## trigonal CoPdAu$_2$In [P3m1]
AM05 results
remark: doubtful: it includes the strain energy of another functional's geometry
formation energy: 0.09 eV/atom